We ran DFT-r2SCAN on orthorhombic Co<sub>5</sub>Pt<sub>4</sub> (Cmcm) and found that its incompressibility is 228 GPa.
When tetragonal NiRh<sub>2</sub>O<sub>6</sub> (P4<sub>2</sub>/mnm) is calculated with DFT-r2SCAN, the incompressibility is 233 GPa.